- YLaGe$_2$O$_7$ (space group Imma): G0W0 from r2SCAN (with r2SCAN's spin-orbit coupling added) calculated direct bandgap E$_g$,dir (G0W0 with SOC) 5.32 eV, calculated direct QP gap minus fundamental QP gap (G_0W_0, SOC included) 0.23 eV
- CaBaSi$_2$N$_4$ (space group Pbcm): r2SCAN+rVV10 E$_f$ -1.41 eV/atom
- CaSrSiB$_2$O$_7$ (space group Cmm2): HSEsol calculated energy gap 7.25 eV
- Ge$_2$Si$_{17}$ (space group R3): the study of doping limits (r2SCAN, against HSE06's band edges) p-type doping limit above the VBM -1.39 eV, n-type Fermi-level limit below E$_C$ -1.10 eV
- Nb$_2$SrO$_4$ (space group Pmmn): r²SCAN calculated E$_g$^dir 1.66 eV
- Sn$_2$Ga$_4$PtCs(001) (space group P4/mmm): r2SCAN+rVV10 electron work function 2.16 eV
- Ti2Ir2SnTe (space group I-42d), (110) surface: r²SCAN IP 4.34 eV
- Na8Ag3Cd (space group P422): GGA-PBEsol G-modulus 9 GPa, Young's modulus (Y) 23 GPa
- Pt$_2$Ni$_5$Ge (space group Immm), hydrogen interstitial (H$_{\mathrm{i}}$): r²SCAN change in total magnetic moment of the cell on adding one H atom -1.04 Bohr magnetons, net magnetic moment reduction caused by one added H atom 1.04 Bohr magnetons
- AlAc$_3$N(110) (space group Pm-3m): r²SCAN specific surface energy 0.79 J m⁻²
- η-Ni$_2$Nb$_3$Si(311), no spin: r²SCAN specific surface energy 2.64 J m⁻²
- AlF$_3$ (space group Pm-3m): r2SCAN0 calculated energy gap 11.59 eV; vs experimental value: AlF3 (R-3c): band gap = 11.0 eV (approximate value)